Zr2Ti2In [I4/mmm] by r2SCAN meta-GGA => position of the reflectivity dip 400 nm, minimum reflectance of the dip 50 %
La2GaAl2 [C2/m] by r2SCAN meta-GGA => volume per atom 26 A^3/atom
C3 Cr2 Hf2 [C2/m, No. 12] by r2SCAN meta-GGA (remark: metallic, and in good metals electrons carry most of the heat) => Pugh's ratio B/G 1.31, v$_{l}$ 6.19 km s⁻¹, transverse sound velocity 3.80 km s⁻¹, Debye sound velocity v$_{D}$ 4.20 km s⁻¹, Debye temperature T$_{D}$ 549 K, κ$_{ph}$,min 1.5 W/m·K
As4 Pd4 Ti3 [Pm, No. 6] by HSE06 hybrid DFT => calculated energy band gap 0.0 eV